Calculated properties

Calculations on three-step thermal Ni ALD (Ni(acac)2 → O2 → CH3OH) on Ni(111) (doses: 10 Pa for 2 s then 100 Pa for 10 s then 100 Pa for 10 s, with 5 s purges, acac: acetylacetonate) with a mean-field microkinetic model on optB88-vdW//rev-vdW-DF2 (worse than guessing on published processes) (remark: this model missed its lab check; the model has no sink for the precursor's carbon, so any that stays limits growth; saturation is unsure, as dense layers rebuild the surface) yield a bottom of the ALD process temperature window, scan of 50–400 °C of 150 °C. Calculations on thermal ALD of RhSi on Si-terminated MnP-type RhSi(011) (axes b < a < c) from [RhCl(PF3)2]2, then SiH4, then H2 (doses: 10 Pa for 2 s then 100 Pa for 10 s then 100 Pa for 10 s, with 5 s purges) with a mean-field microkinetic model on r²SCAN+rVV10//rev-vdW-DF2 (worse than guessing on published processes) (remark: this model missed its lab check; growth from the precursor alone may be false; some by-products' volatility is assumed; saturation is unsure, as dense layers rebuild the surface; a dose's limit may be the assumed depth at some temperatures; near this end, the deposit may be partly another silicide or the metal) yield a bottom of the ALD process temperature window, scan of 50–400 °C of 400 °C. With a mean-field microkinetic model on r²SCAN+rVV10//rev-vdW-DF2 (worse than guessing on published processes), we obtain for thermal ALD of Ru on Ru(10-11) from Ru(dmbd)(CO)3, then O3 (doses: 10 Pa for 2 s then 100 Pa for 10 s, with 5 s purges, dmbd: 2,3-dimethylbutadiene) (remark: this model missed its lab check; the precursor already loosens a ligand as it lands; the model has no sink for the precursor's carbon, so any that stays limits growth; saturation is unsure, as dense layers rebuild the surface) a bottom of the ALD process temperature window, scan of 50–400 °C of 250 °C. With a mean-field microkinetic model on rev-vdW-DF2 (worse than guessing on published processes), we obtain for thermal ALD of Cu on Cu(111) from [CuCl]3, then HCOOH (doses: 10 Pa for 2 s then 100 Pa for 10 s, with 5 s purges) (remark: this model missed its lab check; growth may be false or begin too cold, as the functionals may put it too far downhill) a bottom of the ALD process temperature window, scan of 50–400 °C of 175 °C and a top of the ALD temperature window over a 50 to 400 °C sweep of 400 °C. Calculations on thermal ALD of TiSi2 on Si-terminated C49-TiSi2(021) (axes a < c < b) from TiF4, then Si2H6 (doses: 10 Pa for 2 s then 100 Pa for 10 s, with 5 s purges) with a mean-field microkinetic model on rev-vdW-DF2 (worse than guessing on published processes) (remark: this model missed its lab check; some by-products' volatility is assumed; a dose's limit may be the assumed depth at some temperatures) yield a bottom of the ALD process temperature window, scan of 50–400 °C of 200 °C and a top of the ALD temperature window over a 50 to 400 °C sweep of 400 °C. With a mean-field microkinetic model on rev-vdW-DF2 (worse than guessing on published processes), we obtain for the Ir(C2H4)2(acac)/purge/HCOOH/purge cycle for thermal ALD of Ir on Ir(211) (doses: 10 Pa for 2 s then 100 Pa for 10 s, with 5 s purges, acac: acetylacetonate) (remark: this model missed its lab check; every site acts as a step edge in the model; the model has no sink for the precursor's carbon, so any that stays limits growth; rests on which adsorbates are assumed to crowd each other; the precursor may go on decomposing, so the real window may end far lower; the film may be impure) a bottom of the ALD process temperature window, scan of 50–400 °C of 325 °C.